Computed values

Si2Se (Cmcm), Br_{Se} defect
functional: HSE06
trap level Et − Ev (1+/0): 0.43 eV
trap depth Ec − Et (1+/0): 0.07 eV

BeCd3Te4 (I-42m), H_{i} defect
functional: DD-RSH-CAM
trap level Et − Ev (1+/1-): 1.10 eV
trap depth Ec − Et (1+/1-): 1.32 eV

WBi6O12 (R-3), vanadium incorporated on the W sublattice
functional: HSE06
trap level Et − Ev (1-/2-): 1.60 eV
trap depth Ec − Et (1-/2-): 1.72 eV

1T-HfSe2 (P-3m1), Br_{Se} defect
functional: HSE06
trap level Et − Ev (1+/0): 1.16 eV
trap depth Ec − Et (1+/0): 0.01 eV

BaAlBO3F2 (P-62c), v_{B} defect
functional: DD-RSH-CAM
remark: further charges may be stable
trap level Et − Ev (2+/1+): 3.44 eV
trap depth Ec − Et (2+/1+): 7.51 eV
trap level Et − Ev (1+/1-): 4.97 eV
trap depth Ec − Et (1+/1-): 5.98 eV
trap level Et − Ev (1-/3-): 6.32 eV
trap depth Ec − Et (1-/3-): 4.64 eV

zinc-blende GaAs (F-43m), As on Ga's site next to Ga on As's site
functional: r2SCAN
trap level Et − Ev (1+/0): 0.00 eV
trap level Et − Ev (0/2-): 0.90 eV

V2ZrCaO8 (I-4m2), Va_{V} defect, site 2b at 0 0 0.5
functional: r2SCAN with HSE06 band edges
trap level Et − Ev (3+/2+): 0.85 eV
trap depth Ec − Et (3+/2+): 3.13 eV
trap level Et − Ev (2+/1+): 1.78 eV
trap depth Ec − Et (2+/1+): 2.20 eV
trap level Et − Ev (1+/1-): 2.41 eV
trap depth Ec − Et (1+/1-): 1.57 eV

kiddcreekite WSnCu6S8, W_{Sn} defect
functional: r2SCAN with HSE06 band edges
remark: further charges may be stable
trap level Et − Ev (2+/1+): 0.60 eV
trap depth Ec − Et (2+/1+): 1.00 eV
trap level Et − Ev (1+/0): 0.98 eV
trap depth Ec − Et (1+/0): 0.62 eV

alpha-quartz SiO2, (C_{Si}–Li_{i}) defect complex
functional: PBE0
remark: C_Si–Li_i can rearrange into a lower defect
trap level Et − Ev (1+/0): 6.11 eV
trap level Et − Ev (0/1-): 6.26 eV

GaCuOS (P21/c), v_{Cu} defect
functional: HSE06
trap level Et − Ev (0/1-): 0.13 eV
trap depth Ec − Et (0/1-): 1.21 eV

ZnSr2P2 (Cmc21), v_{P} defect, site 4a at 0 0.44 0.8
functional: r2SCAN+rVV10 with HSE06 band edges
remark: further charges may be stable
trap level Et − Ev (2+/1+): 0.58 eV
trap depth Ec − Et (2+/1+): 0.96 eV
trap level Et − Ev (1+/0): 1.15 eV
trap depth Ec − Et (1+/0): 0.40 eV
trap level Et − Ev (0/1-): 1.43 eV
trap depth Ec − Et (0/1-): 0.12 eV

HfInCuS4 (Imma), Hf_{In} defect
functional: HSE06
remark: further charges may be stable
trap level Et − Ev (1+/0): 1.29 eV
trap depth Ec − Et (1+/0): 0.01 eV